Simulation summary

With PBE, we obtain for ordered YSc$_{1.5}$Al$_{0.5}$N$_3$ in C2/m (under an applied pressure of 10 GPa) a lattice constant a of 5.574 Å, a lattice constant b of 9.555 Å, a lattice constant c of 5.551 Å, a density of 5.075 g/cm³, a mean distance to the nearest neighbour of 2.186 Å and a shortest distance from N to its first shell of neighbours of 2.125 Å.
With PBE+U, we obtain for MgTlVO4 in Pnma a lattice constant a of 9.638 Å, a lattice constant b of 7.420 Å and a lattice constant c of 5.762 Å.